Calculated properties

When a two-dimensional structure of InS (indium monosulfide) is calculated with r2SCAN+D4, the electron affinity is 4.5 eV.
We ran HSE06@PBE on AlB<sub>3</sub>N<sub>4</sub> (Imm2) (P = 8 GPa) and found that its calculated smallest direct gap is 3.602 eV.